Simulation summary

optB88-vdW gives Hf substituting for Ta in TaW7 [Pm-3] (1 in 8) (remark: doubtful: it includes the strain energy of another functional's geometry) a substitution energy of 0.58 eV.
r²SCAN gives Pb replacing Ti (10-fold site) in Ti$_{3}$Cu$_{4}$ [I4/mmm] (site fraction 1/15) a substitution energy of 1.49 eV.